Calculated properties

CdHg3Te4 in Pmm2, neutral Hg vacancy (site 2 of 4), 32-atom cell / DFT (PBEsol) / calculated occupied-unoccupied gap 0.000 eV
HfZrO$_{4}$ (hafnium zirconate) in P2$_{1}$2$_{1}$2$_{1}$ / DFT (PBEsol) / theoretical density 8.044 g/cm^3 / mean nearest-neighbor separation 2.090 Å / a-axis length 5.166 Å / b-axis lattice constant 5.272 Å / length of lattice vector c 10.12 Å / average distance d$_{avg}$ from Hf to the 7 nearest atoms 2.132 Å
Si$_{2}$CGe in R3m, neutral missing germanium atom, 28-atom supercell, referenced to the pure elements / MACE-MPA-0 (machine-learned potential) / defect formation energy -1.4 eV
zirconium platinum silicide (ZrPtSi) in Pnma, (001) face, 11.3 Å thick layer / DFT-LDA (remark: doubtful: it includes the strain energy of another functional's geometry) / surface energy per unit area 2.9 J m⁻²
B$_{8}$As$_{4}$BiSb$_{3}$ in I$\bar{4}$m2 / DFT (PBE) / theoretical density 6.112 g/cm^3 / mean nearest-neighbor separation 2.162 Å / a-axis length 7.159 Å / length of lattice vector c 10.18 Å / average distance d$_{avg}$ from Sb to the 4 nearest atoms 2.250 Å / average distance d$_{avg}$ from Bi to the 4 nearest atoms 2.302 Å
Zn$_{3}$PbSn$_{2}$As$_{3}$P$_{3}$ in Pmm2 / DFT (PBEsol) / mean density of states in a window of roughly ±0.4 eV centred on E$_{F}$ 0.062 states/eV per atom
palladium platinum telluride (PdPtTe$_{2}$) in Pmmm, substitutional silver impurity at the palladium site, 25% Ag doping / DFT (PBE) / mean density of states in a window of roughly ±0.4 eV centred on E$_{F}$ 0.265 states/eV per atom
In$_{4}$PAsSb$_{2}$ in R3m, neutral missing arsenic atom, 32-atom supercell, referenced to the pure elements / DFT (PBEsol) / defect formation energy 1.9 eV
NbSeTe in P$\bar{3}$m1, two-dimensional structure, N = 3 layers / PBE+D3(BJ) / mean nearest-neighbor separation 2.656 Å / vertical distance between the top and bottom atoms 16.56 Å / mean interlayer distance 6.521 Å
Al$_{2}$SeS in P6$_{3}$mc, two-dimensional structure, N = 3 layers / r2SCAN+D4 (remark: doubtful) / CBM effective mass 0.52 m_0
ScInGaAlS$_{6}$ in R3, substitutional tin impurity at the gallium site, 1 out of 4 / HSE06 hybrid DFT / calculated maximum gap around the Fermi energy 1.439 eV / calculated occupied-unoccupied gap 0.267 eV / cell spin magnetic moment 1 μ_B / highest spin moment of any atom 0.245 μ_B
indium gallium aluminum phosphide (InGaAlP$_{3}$) in Imm2, (010) face, 7.9 Å thick layer / DFT (PBEsol) / surface energy per unit area 0.8 J m⁻²